Computed values

| compound | case | theory | C-I distance in the transition state (breaking bond) [Å] | magnitude of the transition state's imaginary frequency (rigid slab) [cm-1] | net Bader charge on the adsorbate in the transition state [e] | zero-point correction to the forward barrier [eV] |
|---|---|---|---|---|---|---|
| the reaction CH3CH2I* → C2H5* + I* on Ru(0001) precovered with 2.9 PF3 per nm² | 1.02 nm² cell | rev-vdW-DF2 | 2.52 | 237 | 0.12 | -0.08 |